DFT results

Compound  Space group  Case  Method  Result
Ta<sub>2</sub>O<sub>5</sub>  Cmmm  +1.5% uniaxial strain along [001]  PBE  maximum distance from Ta to its first-shell neighbors 2.220 Å; mean lateral strain ε<sub>lat</sub> -0.096 %
Ta3NbO10  Amm2  +0.8% biaxial strain in the (001) plane  PBEsol  maximum distance from Ta to its first-shell neighbors 1.992 Å; strain perpendicular to the (001) plane -0.553 %
TaNbAl<sub>6</sub>  C2/m  +1.6% uniaxial strain along [001]  r2SCAN  maximum distance from Ta to its first-shell neighbors 2.907 Å; mean lateral strain ε<sub>lat</sub> -0.252 %
K2Li8TaNbO10  P1  +1.6% biaxial strain in the (010) plane  LDA  maximum distance from Ta to its first-shell neighbors 2.301 Å; strain perpendicular to the (010) plane -0.965 %